Calculated properties

Within r2SCAN, a V$_{B}^{0}$ center in HfB$_{2}$ [P$\bar{3}$m1] (54-atom cell, B-rich) is found to have a formation enthalpy of 3.38 eV.
Within PBEsol, a V$_{Br}^{0}$ center in a sheet of HfNBr (24-atom cell, from the pure elements) is found to have a formation enthalpy of 3.85 eV.
A neutral O interstitial in scheelite-type SrMoO4 [I41/a] (24-atom cell, from the pure elements) was studied in r2SCAN, where its formation enthalpy equals 1.38 eV.
Within HSE06, a sheet of Al3GaTe2SeS (remark: doubtful: it includes the strain energy of another functional's geometry) is found to have an alloy formation energy referenced to the corresponding Al$_{4}$Te$_{2}$SeS and Ga$_{4}$Te$_{2}$SeS sheets of 11.06 meV per atom.
The (111) surface of W [Im-3m] (4.6 Å film) was studied in RPBE (remark: doubtful: it includes the strain energy of another functional's geometry), where its surface energy equals 3.43 J/m2. As measured, W (Im-3m) has a mean surface energy of 2.9 J/m² (crystal-vapour).
Within PBE, a neutral S interstitial in Mg2Pb3SnS6 [P3m1] (36-atom cell, from the pure elements) is found to have a formation enthalpy of 1.04 eV.
cinnabar HgTe was studied in HSE06@PBE, where its calculated E$_{g}$^dir equals 1.323 eV. As measured, HgTe (F-43m) has a band gap of 0.0 eV (300 K).
A V$_{Ge}^{0}$ center in zinc-blende SiGe (32-atom cell) was studied in r2SCAN, where its largest single-site spin moment (m$_{max}$) equals 0.143 Bohr magnetons.
The (110) surface of ScAlN2 [P4/mmm] (8.6 Å film) was studied in PBE, where its calculated E$_{g}$^dir equals 1.398 eV.
An atomically thin sheet of Al$_{6}$Se$_{5}$S was studied in SCAN, where its E$_{vac}$ − E$_{VBM}$ equals 6.21 eV.
Within PET-OMat-S (machine-learned potential), SnSi2CGe2 [P3m1] is found to have a softest optical mode frequency at q = 0 (negative if unstable) of 63.90 cm^-1.
Nb$_{2}$SSe$_{3}$ [P3m1] was studied in PBE+D2 (remark: doubtful), where its near-Fermi-level density of states (DOS, window half-width ≈ 0.4 eV) equals 0.704 states/eV per atom.
Within MACE-MPA-0 (machine-learned potential), an O$_{N}$ center (next to 3 Hf and 3 Zr) in Hf$_{2}$Zr$_{2}$CN$_{3}$ [R3m] (1 in 12) is found to have an energy of substitution of -1.39 eV.
Within LDA, an atomically thin sheet of NbSTe [R3m] (1 layer) (remark: doubtful: it includes the strain energy of another functional's geometry) is found to have an E$_{form}$ of -0.76 eV/atom.
LaPtIn [P-62m] was studied in rev-vdW-DF2, where its near-Fermi-level density of states (DOS, window half-width ≈ 0.4 eV) equals 0.663 states/eV per atom.
Within PBE, PbGe [F-43m] is found to have a lattice constant a of 6.442 Å, a density of 6.952 g/cc, a mean nearest-neighbour distance of 2.789 Å and a minimum interatomic distance of 2.789 Å.